Computed values

We ran r2SCAN meta-GGA on Li3LaPt2 (P6/mmm) and found that its E_form is -0.64 eV per atom.

We ran r2SCAN meta-GGA on GdCo₂Ni₂B (No. 65) and found that its shear modulus is 70 GPa and its Young modulus is 182 GPa.

When cubic Laves phase LaAl₂ (No. 227) is calculated with r2SCAN meta-GGA, the mass per unit volume is 4.76 g/cm³, the formation energy with respect to competing phases is -66 meV/atom, the crystal binding energy relative to isolated atoms is 4.25 eV per atom and the density of states at the Fermi energy is 0.62 per eV per atom. Experiment gives it a density of 4.74 g/cm³ (X-ray density).

We ran r2SCAN meta-GGA on the Sc₃InS(201) surface (No. 62) (remark: on the In side of (201), next to Sc) and found that its H₂ dissociation barrier relative to the adsorbed molecule at the r2SCAN level is 0.07 eV.